Calculated properties

1. Rb3CuO2F2 (Immm), (107) slab: r2SCAN surface energy γ 0.30 J/m^2
2. V3W (Fm-3m), (111) slab: r2SCAN surface energy γ 2.80 J/m^2
3. D03 Cu3Al: r2SCAN electrical resistivity of a square nanowire 8 nm wide at room temperature (r2SCAN, with any SOC correction) 11.8 μΩ·cm, τ_Drude (300 K, r2SCAN, SOC-corrected where applicable) 12.9 fs, phonon-limited resistivity at 77 K from the Ziman formula (r2SCAN, including any spin-orbit correction) 0.81 μΩ·cm, plasma frequency (r2SCAN, with any SOC correction) 9.26 eV, relative increase in electron-phonon resistivity with temperature at room temperature in r²SCAN (spin-orbit correction included, if any) 0.357 % per K, ratio of worst-direction to best-direction resistivity in r2SCAN, after any SOC correction 1.00
4. Hf(SO4)2 (P-3m1): HSE06 with spin-orbit coupling where it matters, averaged at 300 K, over all directions HSE06 mean hole effective mass mh* 8.34 m0